Crystal & Space group & System & Functional & Lowest Γ-point phonon frequency excluding acoustic modes (imaginary reported as negative) [cm⁻¹] \\
\hline
rhombohedral AlTlSSe & R3m, No. 160 & +2.25% biaxial strain in the (0001) plane & PBEsol & 45.70 \\